[rMS-RPBEl] tetragonal RbNa2MnO4 (I-4) (remark: doubtful): average electron effective mass = 3.04 m0